First-principles data

orthorhombic BaCu₃NbO₅ [#17] was studied in r²SCAN, where its calculated band gap equals 1.11 eV. monoclinic In₂Ge₃Sb₂ [#6] was studied in HSE06+D3, where its calculated band gap equals 0.10 eV. tetragonal PtGa₂ [#142] was studied in GGA-PBEsol, where its calculated band gap equals 0.00 eV. In experiments on PtGa2 (CaF2 type, Fm-3m), the band gap is 0 eV (a metal, no gap). monoclinic SrInRuO₅ [#12] was studied in r²SCAN, where its calculated band gap equals 0.85 eV. hexagonal LiSc₄AlO₈ [#186] (non-spin-polarized) was studied in r²SCAN+U, where its calculated band gap equals 4.75 eV. Within HSE06 with spin-orbit coupling, monoclinic KNbMoO₆ [#9] is found to have a calculated band gap of 4.13 eV. Within HSE06, orthorhombic SrCaHf₂O₆ [#26] is found to have a calculated band gap of 6.01 eV. Within HSE06, PbCdO2(OH)2 [P21/c] is found to have a calculated band gap of 1.54 eV. cubic Cs₄SiBr₃ [#217] was studied in HSE06, where its calculated band gap equals 2.16 eV. triclinic C₂₆H₂₂O₂N₆S₁₆ [#2] was studied in HSE06+D3, where its calculated band gap equals 0.98 eV. Within r²SCAN, trigonal Li₃Nb₆O₁₁ [#164] is found to have a calculated band gap of 0.00 eV. cubic Ba₃PbTe₄ [#221] was studied in HSE06, where its calculated band gap equals 1.81 eV.